Sc2Zn15In2 [R-3m] | DFT (r2SCAN) | real part of the relative permittivity at 633 nm 4.1 | imaginary relative permittivity (2nk) at 633 nm 38
monoclinic Ba2PtAs2 [C2/m, No. 12] | r2SCAN+rVV10 | ρλ along the worst axis 214 ×10⁻¹⁶ Ω m²
monoclinic KAgAlF6 [C2, No. 5] | DFT (r2SCAN) | electron m* (∥ b) 8.6 m_e | CB effective mass me* at 8° from the a* direction 16 m_e
monoclinic Y4Te2SeS4 [C2/m, No. 12] | r2SCAN+rVV10 | calculated lowest direct bandgap including spin-orbit interaction 1.76 eV
Ba5SrO6 [C2/m] | hybrid DFT (HSE06) | calculated E_gap 3.48 eV
monoclinic La2Co3Al9 [C2/c, No. 15] | DFT (r2SCAN) | n(Al 3p) per atom summed over filled states 2.1 | occupied Al 3p band centre relative to EF -3.17 eV
hexagonal Ti3Ni2Au3 [P-62m, No. 189] | DFT (r2SCAN) | average imaginary part of the interband relative permittivity (800–2500 nm) 39
cubic InCr2Se4 [Fd-3m, No. 227] | DFT (r2SCAN) | N(EF) 0.31 per eV per atom